Simulation summary

| compound | system | theory | remark | result |
|---|---|---|---|---|
| Be/Si co-doped rocksalt AlN with 4.17% Be and 4.17% Si on the cation sites | stress-free, one quasi-random Al44Be2Si2N48 cell | r2SCAN+rVV10 | - | cell volume per cation 16.26 Å³ |
| polar orthorhombic (Pca21) HfO2 with Sr on 3.12% of the cation sites, compensating vacancies on 1.56% of the O sites and uncompensated vacancies on 3.12% of the O sites | stress-free, one quasi-random Hf31SrO61 cell, lowest unconstrained path found for polarization reversal in 32 formula units | r2SCAN+rVV10 | the saddle is unconfirmed | volume per cation site (TS) 33.33 Å³; calculated bandgap energy (at the transition state) 1.6 eV |
| Li/Si co-doped rocksalt GaN with 2.08% Li and 4.17% Si on the cation sites | stress-free, one quasi-random Ga45Si2LiN48 cell | r2SCAN+rVV10 | - | cell volume per cation 18.51 Å³ |
| wurtzite-type ZnO with calcium substituted on 25% of the cation sites | (0001) film at +1% biaxial strain, one quasi-random Zn36Ca12O48 cell, uniform polarization reversal through the layered hexagonal structure | r2SCAN+rVV10 | - | volume per cation site (TS) 23.91 Å³; c/a ratio at the transition state 1.400; calculated bandgap energy (at the transition state) 2.2 eV |
| ZrO2 in the polar orthorhombic Pca2_1 structure with N substituted on 3.12% and H on 3.12% of the anion sites | stress-free, Zr32O60N2H2 cell, uniform polarization reversal through the tetragonal structure | r2SCAN+rVV10 | - | volume per cation site (TS) 33.93 Å³; calculated bandgap energy (at the transition state) 4.0 eV |
| cation-codoped polar orthorhombic HfO2 containing Ba (6.25% of cation sites) and Nb (12.5% of cation sites) | stress-free, one quasi-random Hf26Nb4Ba2O64 cell, uniform polarization reversal with the polar and spacer layers swapping roles | r2SCAN+rVV10 | - | volume per cation site (TS) 36.13 Å³; calculated bandgap energy (at the transition state) 3.1 eV |
| Li-substituted wurtzite Zn0.67Mg0.33O, 8.33% on cation sites, with 4.17% of O sites vacant to compensate | stress-free, one quasi-random Zn28Mg16Li4O46 cell, uniform polarization reversal through the layered hexagonal structure | r2SCAN+rVV10 | - | volume per cation site (TS) 22.72 Å³; c/a ratio at the transition state 1.358; calculated bandgap energy (at the transition state) 1.9 eV |
| Mg/Hf co-substituted wurtzite GaN with cation-site fractions of 16.7% Mg and 16.7% Hf | (0001) film at -2% biaxial strain, one quasi-random Ga32Mg8Hf8N48 cell, lowest unconstrained path found for polarization reversal in 48 formula units | r2SCAN+rVV10 | - | volume per cation site (TS) 24.23 Å³; c/a ratio at the transition state 1.688; calculated bandgap energy (at the transition state) 2.0 eV |
| wurtzite ZnO:Al with 8.33% cation-site substitution and 4.17% of cation sites vacant for charge compensation | stress-free, one quasi-random Zn42Al4O48 cell, lowest unconstrained path found for polarization reversal in 48 formula units | r2SCAN+rVV10 | - | volume per cation site (TS) 23.40 Å³; c/a ratio at the transition state 1.590; calculated bandgap energy (at the transition state) 1.2 eV |
| vacancy-compensated Be-doped Pca2₁ ZrO2, Be on 3.12% of cation sites and vacancies on 1.56% of O sites | (111) film at -2% biaxial strain, one quasi-random Zr31BeO63 cell, uniform polarization reversal with oxygen crossing the cation planes, through Pbcm | r2SCAN+rVV10 | - | volume per cation site (TS) 32.50 Å³; calculated bandgap energy (at the transition state) 3.6 eV |
| wurtzite AlN:Si with 6.25% cation-site substitution and 2.08% of cation sites vacant for charge compensation | (0001) film at 0% biaxial strain, one quasi-random Al44Si3N48 cell, uniform polarization reversal through the layered hexagonal structure | r2SCAN+rVV10 | - | volume per cation site (TS) 18.33 Å³; c/a ratio at the transition state 1.428; calculated bandgap energy (at the transition state) 3.9 eV |
| polar orthorhombic (Pca21) ZrO2 with Y on 3.12% of the cation sites and V on 3.12% of the cation sites | stress-free, one quasi-random Zr30YVO64 cell, uniform polarization reversal through the tetragonal structure | r2SCAN+rVV10 | - | volume per cation site (TS) 34.15 Å³; calculated bandgap energy (at the transition state) 2.5 eV |
| cerium-doped Hf0.5Zr0.5O2 in the polar Pca2_1 phase, Ce on 12.5% of cation sites | (001) film at -2% biaxial strain, one quasi-random Hf14Zr14Ce4O64 cell, uniform polarization reversal with oxygen crossing the cation planes, through Pbcm | r2SCAN+rVV10 | - | volume per cation site (TS) 33.29 Å³; calculated bandgap energy (at the transition state) 2.3 eV |
| polar orthorhombic (Pca21) Hf0.75Zr0.25O2 with Al on 6.25% of the cation sites and compensating vacancies on 1.56% of the O sites | stress-free, one quasi-random Hf23Zr7Al2O63 cell | r2SCAN+rVV10 | - | cell volume per cation 33.03 Å³; mean polar shift of the anions from ideal fluorite positions 0.240 angstrom |
| Pbca-phase ZrO2:Mg (Mg on 3.12% of cation sites) with compensating vacancies on 1.56% and further uncompensated vacancies on 3.12% of O sites | stress-free, one quasi-random Zr31MgO61 cell | r2SCAN+rVV10 | - | cell volume per cation 33.47 Å³ |
| Zn/Si co-substituted wurtzite AlN with cation-site fractions of 16.7% Zn and 16.7% Si | (0001) film at -2% biaxial strain, one quasi-random Al32Zn8Si8N48 cell, uniform polarization reversal through the layered hexagonal structure | r2SCAN+rVV10 | - | volume per cation site (TS) 19.68 Å³; c/a ratio at the transition state 1.624; calculated bandgap energy (at the transition state) 2.7 eV |
| antipolar orthorhombic (Pbca) Hf0.25Zr0.75O2 with Sr on 3.12% of the cation sites and compensating vacancies on 1.56% of the O sites | stress-free, one quasi-random Zr24Hf7SrO63 cell | r2SCAN+rVV10 | - | cell volume per cation 33.76 Å³ |